MS1 run on LuScGe₂O₇ [C2, No. 5] finished: m_e* = 0.45 m0
rVV10 run on C2H5F6N2Sb [P21/c] finished: m_e* = 1.39 m0
PBEsol run on B₆As₅Sb [Pm, No. 6] (remark: doubtful) finished: m_e* = 0.29 m0
optB88-vdW run on SnPtS4 [P2/m] finished: m_e* = 0.50 m0